DFT-r2SCAN gives Na on Ga's site in wurtzite GaN (P63mc) (charge 0, Cs but nearly C3v symmetry, local vibrational mode: the 4th highest of 4, mostly of atoms other than the defect's Na, in a phonon gap) (remark: its lab check passed, but had no case like this; a nearby empty level may soften the modes too much) a harmonic vibrational frequency of 464 cm^-1.
r2SCAN+rVV10 predicts that the band of the symmetric C-H stretch of CH3 bonded to N (the higher in wavenumber of 2 such; 2 modes per cell) at the reacting site after the step SiMe2(NMe2)2 → SiMe2(NMe2)* + NMe2* on bare monoclinic HfO2(-111) (1.3 nm² cell) (remark: such values missed their lab check in r2SCAN+rVV10; the product may have lower forms) has an intensity-weighted mean harmonic frequency of 2986 cm^-1, an anharmonic frequency (Morse estimate) of 2855 cm^-1 and a harmonic freq. (deuterated, H → D) of 2147 cm^-1.
rev-vdW-DF2 gives the band of the Si-O stretch of OH bonded to Hf and Si (one mode per cell) at the reacting site before the step O-HfI3* + H2O → O-HfI2(OH)* + HI (earlier: HfI4 binds at O-H and loses I as HI) on low-cristobalite SiO2(101) (single-silanol coverage: 4.9 nm⁻²) (lateral cell size 1.6 nm²) (remark: such values missed their lab check in r2SCAN+rVV10; less sure, as it couples to atoms that were held) a harmonic frequency of 788 cm^-1.
PBEsol at r2SCAN's lattice gives a V_{Ge}-H_{i} pair in alpha-quartz GeO2 (P3_121) (charge -1, C1 symmetry, local vibrational mode: the 3rd highest of 5, mostly of atoms other than the defect's H and O, in a phonon gap) (remark: its lab check passed, but had no case like this) a harmonic mode frequency ω (72-site supercell, Brillouin zone sampled at one point) of 770 cm^-1.
DFT-PBEsol predicts that the band of the symmetric N-H stretch of NH2 bonded to Ge (one mode per cell) at the reacting site after the step NH3(g) → NH2* + H* (at neighbouring atoms of two dimers in one row (bare Ge and bare Ge)) on bare silicon (001) surface with a 2×1 reconstruction (lateral cell size 2.4 nm²) (remark: the product may have lower forms) has a harmonic frequency of 3375 cm^-1.
r2SCAN+rVV10 predicts that the band of the antisymmetric C-H stretch of CH3 bonded to C (2 modes per cell) at the reacting site after the step Pt(MeCp)Me3 → Pt(MeCp)Me2* + Me* on Ru(0001)-(2×2)-O (hcp hollow, 1/4 ML) (lateral cell size 1.0 nm²) (remark: such values missed their lab check in r2SCAN+rVV10; the product may have lower forms) has an intensity-weighted mean harmonic frequency of 3104 cm^-1, an anharmonic frequency (Morse estimate) of 2976 cm^-1 and a harmonic freq. (deuterated, H → D) of 2299 cm^-1.
DFT-PBEsol gives the band of the antisymmetric deformation of CH3 bonded to C (mixed with the scissor of CH2 bonded to C and Ru; C-C stretch of C bonded to three C and Ru; 6 modes per cell) at the reacting site after the step Ru(dmbd)(CO)3 → Ru(dmbd)(CO)2* + CO (dmbd = 2,3-dimethylbutadiene) on hydroxylated α-Al2O3(0001), with 15.3 bridging OH per nm² (1.4 nm² cell) (remark: such values missed their lab check in r2SCAN+rVV10; the product may have lower forms) an intensity-weighted mean harmonic frequency of 1447 cm^-1.
r2SCAN+rVV10 gives the band of the bend of OH bonded to Hf and two La (the highest in wavenumber of 4 such; one mode per cell) at the reacting site after the step O-HfCl3* + H2O → O-HfCl2(OH)* + HCl (earlier: HfCl4 binds at O-H and loses Cl as HCl) on hydroxylated hexagonal La2O3(0001) at a coverage of 10.0 OH per nm² (lateral cell size 1.2 nm²) (remark: such values missed their lab check in r2SCAN+rVV10; one of several forms of this termination; the product may have lower forms) a harmonic frequency of 824 cm^-1 and a harmonic freq. (deuterated, H → D) of 600 cm^-1.
DFT-PBEsol gives the band of the skeletal bend at Ti bonded to three N and three O (mixed with the motion of the slab's own bonds; 4 modes per cell) on TiN(111) with one monolayer of O continuing the lattice at the next N sites, every third O carrying H (lateral cell size 0.9 nm²) (remark: such values missed their lab check in r2SCAN+rVV10; an idealized termination; less sure, as it couples to atoms that were held) an intensity-weighted mean harmonic frequency of 307 cm^-1.
DFT-r2SCAN gives an Al_{Ge}-P_{Ge} pair in diamond-cubic Ge (at the measured lattice, charge 0, C3v symmetry, local vibrational mode: the highest of 3, shared by the defect's Al and P) a harmonic vibrational frequency of 397 cm^-1 and a harmonic mode frequency ω (64-site supercell, Brillouin zone sampled at one point) of 401 cm^-1.
r2SCAN+rVV10 predicts that a gain peak (mostly the O-H stretch of hydrogen-bonded OH bonded to Ga and In) in the infrared difference spectrum (after less before, reacting groups only, field normal to the surface, 20 cm-1 line width) of the step O-H* + O-SiH2(NEt2)* → (O)2SiH2* + HNEt2 (earlier: SiH2(NEt2)2 binds at O-H and loses NEt2 as HNEt2) on amorphous InGaZnO4 slab bearing 6.9 OH per square nanometer of surface (lateral cell size 1.2 nm²) (remark: such values missed their lab check in r2SCAN+rVV10; one small patch, and a learned potential made the glass; the product may have lower forms) has a harmonic frequency of 3317 cm^-1.
RPBE predicts that a Cl_{Se}-H_{i} pair in 2H-WSe2 (2H polytype, at the measured lattice, charge 0, Cs symmetry, local vibrational mode: the 3rd highest of 3, a bend or wag of H across its bonds to W and Cl) has a harmonic vibrational frequency of 595 cm^-1.
r2SCAN+rVV10 predicts that the band of the rock of CH3 bonded to Si (the 2nd highest in wavenumber of 3 such; 3 modes per cell) at the reacting site after the step SiMe3(NMe2) → SiMe3* + NMe2* on pristine β-Si3N4(0001) (lateral cell size 1.5 nm²) (remark: such values missed their lab check in r2SCAN+rVV10; the product may have lower forms) has an intensity-weighted mean harmonic frequency of 826 cm^-1.
DFT-PBEsol gives the band of the scissor of NH2 bonded to Mo and N (one mode per cell) at the reacting site after the step N2H4 → NHNH2* + H* (N2H4 dissociates at a bond to H) on (2×1)-O on Mo(110), 0.5 ML, threefold hollow adsorption (lateral cell size 1.1 nm²) (remark: such values missed their lab check in r2SCAN+rVV10; the product may have lower forms) a harmonic frequency of 1536 cm^-1.
r2SCAN+rVV10 gives the band of the rock of NH2 bonded to Al (mixed with the Al-N stretch of NH2 bonded to Al; 4 modes per cell) at the reacting site after the step N-H* + N-Hf(NH2)3* → (N)2Hf(NH2)2* + NH3 (earlier: HfCl4 binds at N-H and loses Cl as HCl, then NH3 replaces the grafted group's Cl with NH2, releasing HCl (three times)) on AlN(10-10), with one NH2 on each top Al and one H on each top N (0.9 nm² cell) (remark: the product may have lower forms) an intensity-weighted mean harmonic frequency of 718 cm^-1.
DFT-PBEsol predicts that the band of the Hf-Cl stretch of Cl bonded to Hf (2 modes per cell) at the reacting site after the step HfCl4 → HfCl3* + Cl* on clean Ir(111) surface (lateral cell size 1.0 nm²) (remark: such values missed their lab check in r2SCAN+rVV10; the product may have lower forms) has an intensity-weighted mean harmonic frequency of 362 cm^-1.
RPBE at r2SCAN's lattice predicts that a Ga_{As}-H_{i} pair in zinc-blende GaAs (charge -1, Cs symmetry, local vibrational mode: the 2nd highest of 3) (remark: the cell may be too small) has a harmonic mode frequency ω (64-site supercell, Brillouin zone sampled at one point) of 1038 cm^-1.
HSE06 at r2SCAN's lattice gives a Zr_{Y}-O_{i} pair in cubic Y2O3 (Ia-3) (charge -2, C1 symmetry, local vibrational mode: the highest of 2, mainly a stretch of Zr-O) (remark: its lab check passed, but had no case like this) a harmonic vibrational frequency of 680 cm^-1.
RPBE at r2SCAN's lattice predicts that a Li_{Ga}-S_{O} pair in monoclinic Ga2O3 (charge +2, at a 6-fold site of Ga and a 4-fold site of O, C1 but nearly Cs symmetry, local vibrational mode: the highest of 2) (remark: its lab check passed, but had no case like this) has a harmonic vibrational frequency of 855 cm^-1.